Task: estimate the DFT (r2SCAN) result for a dilute Hf impurity in B2 NiAl (remark: it replaces Al).
Answer: ΔH_sol at saturation 0.72 eV and volume change 9.5 Å³ per solute atom

Q: What does DFT (r2SCAN) give for a dilute Mg impurity in Ti2AlN in P63/mmc, No. 194 (remark: it replaces Al)?
A: The ΔH_sol at saturation is 0.42 eV and the volume change is 4.2 Å³ per solute atom.

Q: What does DFT (r2SCAN) give for a dilute As impurity in Fe3Ge in Pm-3m, No. 221 (remark: it replaces Ge)?
A: The ΔH_sol at saturation is 0.09 eV and the volume change is 1.9 Å³ per solute atom.

Task: estimate the DFT (r2SCAN) result for a dilute Co solute in PbOsO3 in Fd-3m (remark: it replaces Os).
Answer: ΔH_sol at saturation -0.08 eV and volume change -5.1 Å³ per solute atom

Task: estimate the DFT (r2SCAN) result for a dilute Cu impurity in cubic TaN (remark: it replaces Ta).
Answer: ΔH_sol at saturation 0.52 eV and volume change -1.8 Å³ per solute atom

Q: What does DFT (r2SCAN) give for a dilute Sn impurity in L10 CoPt in P4/mmm, No. 123 (remark: it replaces Co)?
A: The ΔH_sol at saturation is 0.59 eV and the volume change is 9.8 Å³ per solute atom.

Q: What does DFT (r2SCAN) give for dilute N at the S position (N_S) in Nb3VS6 in P6322, No. 182?
A: The ΔH_sol at saturation is 1.18 eV and the volume change is -6.6 Å³ per solute atom.

Q: What does DFT (r2SCAN) give for a dilute Ga solute in MnP-type PdGe in Pnma (remark: it replaces Ge)?
A: The ΔH_sol at saturation is -0.07 eV and the volume change is -1.4 Å³ per solute atom.

Q: What does r²SCAN+rVV10 give for a dilute W impurity in sulphotsumoite (Bi3Te2S) (remark: it replaces Bi)?
A: The ΔH_sol at saturation is 2.90 eV, the volume change is -11.5 Å³ per solute atom and the impurity magnetic moment is 1.2 μ_B.

Task: estimate the DFT (r2SCAN) result for a dilute Si impurity in ZrCoGa in P-62m, No. 189 (remark: it replaces Ga).
Answer: ΔH_sol at saturation 0.30 eV and volume change -2.5 Å³ per solute atom

Task: estimate the DFT (r2SCAN) result for a dilute Ti impurity in epsilon-Ag3Sn in Pmmn, No. 59 (remark: it replaces Ag).
Answer: ΔH_sol at saturation 0.82 eV and volume change -0.9 Å³ per solute atom

Task: estimate the DFT (r2SCAN) result for a dilute Mg impurity in SrRu2P2 in I4/mmm, No. 139 (remark: it replaces Sr).
Answer: ΔH_sol at saturation 0.92 eV and volume change -4.9 Å³ per solute atom

Q: What does DFT (r2SCAN) give for a dilute Mn impurity in ThPtGa in P-62m, No. 189 (remark: it replaces Ga)?
A: The ΔH_sol at saturation is 0.14 eV, the volume change is 1.8 Å³ per solute atom and the impurity magnetic moment is 4.2 μ_B.

Q: What does DFT (r2SCAN) give for a dilute P solute in BaNi2Si in Pmmn (remark: it replaces Si)?
A: The ΔH_sol at saturation is 0.59 eV and the volume change is -3.0 Å³ per solute atom.

Task: estimate the DFT (r2SCAN) result for dilute O at the C position (O_C) in Ta2GaC MAX phase in P63/mmc, No. 194.
Answer: ΔH_sol at saturation 2.72 eV and volume change -0.1 Å³ per solute atom

Q: What does DFT (r2SCAN) give for dilute O at the B position (O_B) in τ-boride Ta2Ni21B6?
A: The ΔH_sol at saturation is 3.94 eV and the volume change is 2.2 Å³ per solute atom.

Task: estimate the DFT (r2SCAN) result for a dilute Sb impurity in Heusler Co2FeSi (remark: it replaces Si).
Answer: ΔH_sol at saturation 1.42 eV and volume change 10.1 Å³ per solute atom

Task: estimate the DFT (r2SCAN) result for a dilute Te solute in LaRu4Sb12 in Im-3 (remark: it replaces Sb).
Answer: ΔH_sol at saturation 0.27 eV and volume change 1.3 Å³ per solute atom

Q: What does DFT (r2SCAN) give for a dilute Si impurity in Co2N in Pnnm, No. 58 (remark: it replaces Co)?
A: The ΔH_sol at saturation is 3.07 eV and the volume change is 5.1 Å³ per solute atom.

Q: What does DFT (r2SCAN) give for a dilute Cu impurity in WCo7 in P-6m2, No. 187 (remark: it replaces W)?
A: The ΔH_sol at saturation is -0.63 eV, the volume change is -0.7 Å³ per solute atom and the impurity magnetic moment is 0.1 μ_B.

Q: What does DFT (r2SCAN) give for a dilute Ni impurity in EuZn2Ge2 in P4/nmm, No. 129 (remark: it replaces Zn)?
A: The ΔH_sol at saturation is -0.15 eV and the volume change is -10.1 Å³ per solute atom.

Task: estimate the DFT (r2SCAN) result for a dilute As solute in A15 Nb3Al in Pm-3n (remark: it replaces Al).
Answer: ΔH_sol at saturation 0.24 eV and volume change -2.2 Å³ per solute atom

Q: What does DFT (r2SCAN) give for a dilute As impurity in C11b WSi2 (remark: it replaces Si)?
A: The ΔH_sol at saturation is 0.96 eV and the volume change is 2.9 Å³ per solute atom.

Q: What does DFT (r2SCAN) give for a dilute Te impurity in L10 MnIr (remark: it replaces Ir)?
A: The ΔH_sol at saturation is 1.84 eV and the volume change is 10.2 Å³ per solute atom.

Q: What does DFT (r2SCAN) give for a dilute Al impurity in B33 TiNi in Cmcm, No. 63 (remark: it replaces Ti)?
A: The ΔH_sol at saturation is 0.70 eV and the volume change is -2.1 Å³ per solute atom.

Q: What does DFT (r2SCAN) give for a dilute Ge solute in C40 TaSi2 in P6222 (remark: it replaces Si)?
A: The ΔH_sol at saturation is 0.29 eV and the volume change is 2.3 Å³ per solute atom.

Task: estimate the DFT (r2SCAN) result for a dilute Pt impurity in Cu3Au-type MnNi3 (remark: it replaces Ni).
Answer: ΔH_sol at saturation 0.25 eV, volume change 6.1 Å³ per solute atom and impurity magnetic moment 0.2 μ_B

Q: What does DFT (r2SCAN) give for a dilute Mg solute in MnFe6Ga6 in Immm (remark: it replaces Mn)?
A: The ΔH_sol at saturation is 0.12 eV and the volume change is 2.5 Å³ per solute atom.

Task: estimate the DFT (r2SCAN) result for a dilute Co impurity in MAX-phase Ti2GaC (remark: it replaces Ga).
Answer: ΔH_sol at saturation 1.68 eV, volume change -3.8 Å³ per solute atom and impurity magnetic moment 1.9 μ_B

Q: What does DFT (r2SCAN) give for a dilute Ir impurity in θ-CuAl2 in I4/mcm, No. 140 (remark: it replaces Cu)?
A: The ΔH_sol at saturation is 0.95 eV, the volume change is 4.5 Å³ per solute atom and the E_bind of the solute with its most strongly bound neighboring vacancy is 0.11 eV.

Q: What does DFT (r2SCAN) give for a dilute P impurity in rock-salt HfN in Fm-3m, No. 225 (remark: it replaces N)?
A: The ΔH_sol at saturation is 2.64 eV and the volume change is 12.0 Å³ per solute atom.

Q: What does DFT (r2SCAN) give for a dilute Ga impurity in ZrCuSiP in P4/nmm, No. 129 (remark: it replaces Si)?
A: The ΔH_sol at saturation is 0.45 eV and the volume change is 1.7 Å³ per solute atom.